Simulation summary

At the GGA-PBEsol level, La7Al (Fm-3m) shows a volume of 31.1 Å³ per atom.
At the PET-OMat-S (machine-learned potential) level, Fe₉Ge (C2/m) (under 10 GPa pressure) shows a volume of 10.4 Å³ per atom.
According to GGA-PBEsol, Ba₄SbICl₄ (Cm) has a volume of 37.1 Å³ per atom.
According to GGA-PBEsol, PbSi₅C₄Ge₂ (P3m1) has a volume of 14.5 Å³ per atom.
According to r²SCAN, Mg₂PbS₃ (P3̄m1) (-1% isotropic strain within the (0001) plane) has a volume of 20.2 Å³ per atom.
At the BEEF-vdW level, TaHfVN₃ (P6̄) shows a volume of 11.2 Å³ per atom.
According to GGA-PBEsol, GaAl₂P₃ (P3m1) (under 1 GPa pressure) has a volume of 20.1 Å³ per atom.
At the r²SCAN level, MgZrTiO₅ (Cmc2₁) (under 8 GPa pressure) shows a volume of 11.9 Å³ per atom.